Simulation summary

crystal  space group  case  method  result
calcium manganese vanadium oxide (CaMn3V4O12)  #204  -  GGA-PBEsol  density of electronic states g(E) within roughly 0.4 eV on either side of the Fermi level 0.495 states/eV per atom; spin polarization near the Fermi level 46.25 %; largest local spin magnetic moment μ_spin 3.603 μB
Ta-Mo compound Ta7Mo  #10  titanium substituting for tantalum (site 2 of 4), 1 in 28  r2SCAN+SOC  density of electronic states g(E) within roughly 0.4 eV on either side of the Fermi level 1.173 states/eV per atom